DFT results

At the DD-PBE0 on HSE06 geometries level, Pb on Zr's site in monoclinic ZrO2 (space group P21/c) (charge -1, spin 1/2, about C1 symmetry, nucleus: O with 3 Zr at 2.13 to 2.21 Å and 1 Pb at 2.31 Å, 2.31 Å from the atom with the most spin) (remark: this charge is never the stable one) shows an a_iso(¹⁷O) of -69.5 MHz, a ¹⁷O anisotropic HFCC A_aniso (A∥ = A_iso + 2A_aniso) of -16.6 MHz, a ¹⁷O quadrupole coupling constant of -1.26 MHz and a net spin within the atom's Voronoi cell of 0.107 electrons.